DFT-PBE run on AlBaCdSi₂ (space group No. 156) finished: electronic density of states near the Fermi level (within about 0.2 eV) = 0.467 states/eV per atom